DFT results

Si2H6 adsorbed on α-cristobalite SiO2(101) with 4.9 single silanols per nm², coverage 0.61 per nm², intact
functional: ωB97M-V//r2SCAN+rVV10
remark: the same calculation in r2SCAN+rVV10 missed its lab check
E_ad (negative values indicate attraction to the surface): -0.39 eV